model 3 of the SiO2/Si(001) interface, Si dangling bond (backed by three Si, a centre of the Pb family) near the interface, 0.9 Å into the Si from interface 1, total charge 0, reaction: Si-H + H2O → Si-OH + H2 by r2SCAN+rVV10 (remark: one path at one site in one model; not checked against measurements) -> transition-state energy relative to the isolated neutral passivated site and gas-phase H2O 1.10 eV, energy of the reaction end point, taking the isolated charge-neutral passivated site plus H2O(g) as zero -0.68 eV